First-principles data

Crystal & Space group & System & Theory & Remark & Result \\
\hline
alpha-Al2O3 & R-3c & Hf on Al's site next to Y on Al's site, charge -1, atom: O with 2 Al at 1.80 to 2.02 Å, 1 Hf at 2.05 Å and 1 Y at 2.09 Å, 2.0 Å from the defect & r2SCAN & - & ground-state Bader charge of O -1.51 e; O Bader charge variation ΔQ with respect to the perfect lattice 0.16 e \\
clean Ge(100)-p(2×2) with buckled dimers & - & O atom (bonded to C and Si, and to Ge of the surface) of intact adsorbed Si(OEt)4, coverage 0.78 per nm² & r2SCAN on r2SCAN+rVV10 geometries & - & Bader charge on O in the ground state -1.36 e; atoms-in-molecules (AIM) charge on O with the core vacancy present and its charge counted -0.82 e; gain in QTAIM electron population of the adsorbate due to the core hole (exaggerates the charge transfer) 0.20 \\
amorphous SiO$_2$ surface at a coverage of 4.1 Si-CH$_3$ groups per nm² & - & surface O atom (bonded to Si, and to N of the adsorbate; 1.6 Å below the adsorbate-free surface's top heavy atom) beside adsorbed atomic N, coverage 0.69 per nm² & r2SCAN on r2SCAN+rVV10 geometries & one small patch, and a learned potential made the glass; at best metastable, as a reacted form is lower; a bond of the surface opens & Bader charge on O in the ground state -0.97 e; atoms-in-molecules (AIM) charge on O with the core vacancy present and its charge counted -0.58 e; O local magnetic moment (spin part, ground state) 0.14 μ_B; local spin moment m$_s$(O) with the core hole present 0.04 μ_B \\
bare MgO(100) & - & surface O atom (bonded to 5 Mg, and to Si of the adsorbate; 0.1 Å above the adsorbate-free surface's top heavy atom) beside intact adsorbed SiH3(NMe2), coverage 0.71 per nm² & r2SCAN on r2SCAN+rVV10 geometries & - & Bader charge on O in the ground state -1.69 e; atoms-in-molecules (AIM) charge on O with the core vacancy present and its charge counted -0.98 e \\
tetragonal HfSiO$_4$ & I4$_1$/amd, No. 141 & yttrium–silicon defect pair (Y$_\text{Hf}$–Si$_\text{Hf}$), charge -1 & r2SCAN & - & q$_{Bader}$(O) for one atom 3.0 Å from the defect center -1.51 e; q$_{Bader}$(O) for one atom 3.1 Å from the defect center -1.54 e; avg. Bader charge (2 O sites, 3.2 Å from defect center) -1.50 e; q$_{Bader}$(O) for one atom 3.8 Å from the defect center -1.50 e; avg. Bader charge (2 O sites, 3.9 Å from defect center) -1.47 e; q$_{Bader}$(O) for one atom 4.1 Å from the defect center -1.48 e \\
m-HfO$_2$ & - & silicon–silicon defect pair (Si$_\text{Hf}$–Si$_\text{Hf}$), charge -2 & r2SCAN & - & q$_{Bader}$(O) for one atom 3.1 Å from the defect center -1.30 e; q$_{Bader}$(O) for one atom 3.2 Å from the defect center -1.30 e; q$_{Bader}$(O) for one atom 3.4 Å from the defect center -1.31 e; q$_{Bader}$(O) for one atom 3.5 Å from the defect center -1.47 e; q$_{Bader}$(O) for one atom 3.6 Å from the defect center -1.29 e; q$_{Bader}$(O) for one atom 3.7 Å from the defect center -1.46 e \\
orthorhombic Hf0.5Zr0.5O2 between TiN(111) electrodes & - & added O atom (bonded to 6 Ti at 2.21 to 2.24 Å; 3.5 Å into the electrode from the electrode's outer plane that the polarization points towards) at O on N's site (3.5 Å into the electrode from the electrode's outer plane that the polarization points towards) in a stack & r2SCAN & one small model of the interface; the stack's own moments are left out & Bader charge on O in the ground state -1.45 e \\
ZrHfO$_4$ & Pc, No. 7 & tungsten–aluminum defect pair (W$_\text{Hf}$–Al$_\text{Hf}$), polar orthorhombic phase, Hf and Zr in alternate (001) planes, charge +1, atom: O with 1 Al at 2.05 Å, 2 Zr at 2.17 to 2.43 Å and 1 W at 2.19 Å, 2.1 Å from the defect & r2SCAN & - & ground-state Bader charge of O -1.36 e; O Bader charge variation ΔQ with respect to the perfect lattice -0.02 e \\
zircon-type ZrSiO$_4$ & - & nitrogen–nitrogen defect pair (N$_\text{O}$–N$_\text{O}$), charge 0 & r2SCAN & - & avg. Bader charge (2 O sites, 2.8 Å from defect center) -1.48 e; q$_{Bader}$(O) for one atom 2.9 Å from the defect center -1.48 e; q$_{Bader}$(O) for one atom 3.2 Å from the defect center -1.48 e; q$_{Bader}$(O) for one atom 3.3 Å from the defect center -1.49 e; avg. Bader charge (2 O sites, 3.4 Å from defect center) -1.50 e; q$_{Bader}$(O) for one atom 3.5 Å from the defect center -1.49 e \\
Cl-terminated Si$_{0.5}$Ge$_{0.5}$(100)-(2×1) (one Cl per dimer atom) & - & O atom (bonded to Si and Ge of the surface) of reacted RuO4 (split into O2Ru (on Ge and Si), O (on Ge and Si) and O (on Si)), coverage 0.82 per nm² & r2SCAN on r2SCAN+rVV10 geometries & one random arrangement of the alloy; other products may be lower & Bader charge on O in the ground state -1.46 e; atoms-in-molecules (AIM) charge on O with the core vacancy present and its charge counted -0.88 e; gain in QTAIM electron population of the adsorbate due to the core hole (exaggerates the charge transfer) 0.41 \\
β-Si3N4(0001) with 6.0 Si-H and 6.0 NH per nm² & - & O atom (in HO2; bonded to H and O; donating an H bond to N) of reacted O2 (turned into HO2 (with H from the slab, on Si)), coverage 0.67 per nm² & r2SCAN on r2SCAN+rVV10 geometries & other products may be lower & Bader charge on O in the ground state -0.62 e \\
Ta$_2$O$_5$ (amorphous, 4.7 surface OH per nm²) & - & surface O atom (bonded to 2 Ta; 2.0 Å below the adsorbate-free surface's top heavy atom) beside the adsorbed product of the step O-H* + O-AlEt2* → (O)2AlEt* + C2H6 (earlier: AlEt3 monomer binds at O-H and loses Et as C2H6), coverage 0.79 per nm² & r2SCAN on r2SCAN+rVV10 geometries & one small patch, and a learned potential made the glass; the surface is metastable, as it has a lower form; the product may have lower forms & Bader charge on O in the ground state -1.17 e; atoms-in-molecules (AIM) charge on O with the core vacancy present and its charge counted -0.72 e \\